Calculated properties

TiMoN₂ (space group P3̄m1) by DFT-r2SCAN (remark: doubtful) → mean density of states in a window of roughly ±0.2 eV centred on EF 0.297 states/eV per atom